{"formula": "Al4Fe3", "sg": "C2/m", "xc": "PET-OMat-S (machine-learned potential)", "E_form [eV/atom]": -0.32}
{"formula": "Sc3Si3Sn2", "sg": "P-62m", "xc": "PBEsol", "E_form [eV/atom]": -0.51}